DFT results

Crystal  Space group  System  Functional  Result
BaNiSn2  R-3m, no. 166  -  DFT-r2SCAN  DOS near EF (about ±0.2 eV) 0.412 states/eV per atom; mean carrier speed at the Fermi energy 5.978 10⁵ m/s
Hf3CoGa3  C2/m, no. 12  (001) surface plane, 12.4 Å film  DFT-HSE06  DOS near EF (about ±0.2 eV) 0.533 states/eV per atom